The (10-11) surface of ilmenite-type ZnGeO3 (R-3) (12.4 Å film) was studied in r²SCAN+D3(BJ), where its surface energy σ equals 1.8 J/m2. Within r2SCAN, a (110)-oriented MnAu2Zn surface (No. 225) (6.6 Å thick film) is found to have a surface energy σ of 1.0 J/m2. a (110)-oriented B2 VRu surface (No. 221) (8.4 Å thick film) was studied in PBEsol, where its surface energy σ equals 2.6 J/m2. The (110) surface of YTaN2O (Pmc21) (9.0 Å film) was studied in HSE06, where its surface energy σ equals 2.0 J/m2. The (11-20) surface of PtAg2Cu4 (R3m) (5.4 Å film) was studied in rev-vdW-DF2 (remark: doubtful: it includes the strain energy of another functional's geometry), where its surface energy σ equals 1.6 J/m2. a (110)-oriented YbPtSb surface (No. 216) (6.9 Å thick film) was studied in HSE06 (remark: doubtful: it includes the strain energy of another functional's geometry), where its surface energy σ equals 0.8 J/m2. Within r2SCAN, the (100) surface of Mn2Zr2CGe2 (I4/mmm) (9.5 Å film) is found to have a surface energy σ of 1.8 J/m2. The (10-10) surface of Y3CuGa2Al3 (P-62m) (17.9 Å film) was studied in PBEsol, where its surface energy σ equals 1.4 J/m2.